DFT results

[harmonic transition-state theory on r2SCAN+rVV10//rev-vdW-DF2] the reaction Rh(acac)(CO)* → Rh(CO)* + acac* on Rh(100), acac: acetylacetonate (remark: the same calculation in rev-vdW-DF2 missed its lab check on barriers): log10 of the forward rate coefficient in s⁻¹ at 200 °C = 4.8, log10 of the forward rate coefficient in s⁻¹ at 300 °C = 6.2, log10 of the forward rate coefficient in s⁻¹ at 400 °C = 7.2, log10 of the reverse reaction rate per site in s⁻¹ at unit coverages and 300 °C = 9.3
[harmonic transition-state theory on RPBE//rev-vdW-DF2] surface reaction CH3C(O)2CHC(CH)O(ads) + O(ads) → CH3C(O)2CHC(C)O(ads) + OH(ads) on Ir(100): log10 of the forward rate coefficient in s⁻¹ per surface site at 200 °C, for unit coverages of the reactants = 2.4, log10 of the forward rate coefficient in s⁻¹ per surface site at 300 °C, for unit coverages of the reactants = 4.3, log10 of the forward rate coefficient in s⁻¹ per surface site at 400 °C, for unit coverages of the reactants = 5.6, log10 of the reverse reaction rate per site in s⁻¹ at unit coverages and 300 °C = 1.3
[harmonic transition-state theory on rev-vdW-DF2] reaction Mo(PhEt)* → Mo* + PhEt* on Mo(110), PhEt: ethylbenzene (remark: this method missed its lab check on barriers; an adsorbate's ring lies on the surface, and has nearly left its metal): log10 of the forward rate coefficient in s⁻¹ at 200 °C = 8.1, log10 of the forward rate coefficient in s⁻¹ at 300 °C = 8.9, log10 of the forward rate coefficient in s⁻¹ at 400 °C = 9.5